Calculated properties

At the HSE06 + spin-orbit coupling level, electrons as charge carriers in LiNbO3-type zinc metagermanate shows a 300 K Seebeck coefficient when doped to 1e+18 carriers per cubic centimeter of -325 μV K⁻¹, a 300 K Seebeck coefficient when doped to 1e+19 carriers per cubic centimeter of -145 μV K⁻¹ and a 300 K Seebeck coefficient when doped to 1e+20 carriers per cubic centimeter of -39 μV K⁻¹.
At the r2SCAN + spin-orbit coupling level, electrons as charge carriers in CaRh2Si2 [I4/mmm] (remark: The undoped crystal's own electrons and holes change the coefficient by 10 μV/K or more up to 10²¹ per cm³ at 300 K, up to 10²¹ at 600 K and up to 10²¹ at 900 K, and the second set's often at heavier doping and lower temperature too. Those values, of which some even have their sign reversed, hang on the overlap, and on giving electrons and holes the same relaxation time. HSE06 gives these bands no gap) shows a 900 K Seebeck coefficient when doped to 1e+18 carriers per cubic centimeter of 0 μV K⁻¹, a 900 K Seebeck coefficient when doped to 1e+19 carriers per cubic centimeter of 0 μV K⁻¹, a 900 K Seebeck coefficient when doped to 1e+20 carriers per cubic centimeter of 0 μV K⁻¹ and a 900 K Seebeck coefficient when doped to 1e+21 carriers per cubic centimeter of 1 μV K⁻¹.
According to r2SCAN, GaCr5Se8 [F-43m] has a net magnetization of 1.21 μB per atom.
According to r2SCAN, ZnAl2O4 spinel [Fd-3m] has an ω_max of 830 1/cm, a highest LO phonon frequency at Γ of 830 1/cm, a mean vibrational frequency of 453 1/cm, a ΘD from the first moment of the phonon DOS of 869 K, a largest frequency gap in the phonon band structure of 0 1/cm and a zero-point energy correction of 84.2 meV/atom.
At the r2SCAN+rVV10 level, BaBi2O4 [C2/m] shows a Ba rms displacement from equilibrium along a, ⟨u_a²⟩^(1/2), at 298 K of 0.118 Å, a Ba rms displacement from equilibrium along b, ⟨u_b²⟩^(1/2), at 298 K of 0.090 Å, a root-mean-square displacement of barium along the c axis at 298 K of 0.115 Å, a Bi rms displacement from equilibrium along a, ⟨u_a²⟩^(1/2), at 298 K of 0.101 Å, a Bi rms displacement from equilibrium along b, ⟨u_b²⟩^(1/2), at 298 K of 0.096 Å and a root-mean-square displacement of bismuth along the c axis at 298 K of 0.104 Å.
According to r2SCAN+U, MnZrF6 (manganese hexafluorozirconate) [R-3] (at T = 300 K) has a phononic part of the thermal conductivity of 1.5 W m⁻¹ K⁻¹, an isotopically pure κph of 1.5 W m⁻¹ K⁻¹, a lattice contribution to the thermal conductivity with 100 nm grains of 1.5 W m⁻¹ K⁻¹, a thermal diffusivity α (lattice only) of 0.71 mm²/s, an isochoric heat capacity per unit volume of 2.16 MJ/(m³ K) and a heat-capacity-weighted anharmonic phonon linewidth as a percentage of frequency of 7.5.
At the r2SCAN + spin-orbit coupling level, ScIrSi [Pnma] (remark: The undoped crystal's own electrons and holes change the coefficient by 10 μV/K or more up to 10²¹ per cm³ at 300 K, up to 10²¹ at 600 K and up to 10²¹ at 900 K, and the second set's often at heavier doping and lower temperature too. Those values, of which some even have their sign reversed, hang on the overlap, and on giving electrons and holes the same relaxation time. HSE06 gives these bands no gap) shows an intrinsic Seebeck coefficient along the a axis at 300 K of -42 μV K⁻¹, an intrinsic Seebeck coefficient along the a axis at 600 K of -73 μV K⁻¹, an intrinsic Seebeck coefficient along the a axis at 900 K of -88 μV K⁻¹, a Seebeck tensor component Sbb at 300 K without doping of -16 μV K⁻¹, a Seebeck tensor component Sbb at 600 K without doping of -25 μV K⁻¹ and a Seebeck tensor component Sbb at 900 K without doping of -24 μV K⁻¹.
At the HSE06 + spin-orbit coupling level, free holes in Al6Ge5 [R-3c] shows a 900 K Seebeck coefficient when doped to 1e+18 carriers per cubic centimeter of 108 μV K⁻¹, a 900 K Seebeck coefficient when doped to 1e+19 carriers per cubic centimeter of 418 μV K⁻¹, a 900 K Seebeck coefficient when doped to 1e+20 carriers per cubic centimeter of 262 μV K⁻¹ and a 900 K Seebeck coefficient when doped to 1e+21 carriers per cubic centimeter of 139 μV K⁻¹.